DFT results

tetragonal ordered LaGa0.8Al0.2 in P4/mmm, (101) surface plane, 10.9 Å thick film; r2SCAN; average nearest-neighbour interatomic distance 2.959 Å; distance between the top and bottom atomic planes of the slab 10.81 Å; shortest interatomic distance 2.597 Å
tetragonal PdAg8 in I4/mmm, (110) surface plane, 12.1 Å thick film; r2SCAN; average nearest-neighbour interatomic distance 2.839 Å; distance between the top and bottom atomic planes of the slab 10.08 Å; shortest interatomic distance 2.825 Å
Sn2Se3 in P-3m1, sheet, 2 layers; r²SCAN+D3(BJ); average nearest-neighbour interatomic distance 2.773 Å; thickness between the outermost atoms 15.98 Å; average layer-to-layer distance 9.450 Å
MnAl in Pm-3m, (110) surface, 10.3 Å film; r2SCAN; average nearest-neighbour interatomic distance 2.608 Å; distance between the top and bottom atomic planes of the slab 8.942 Å; shortest interatomic distance 2.567 Å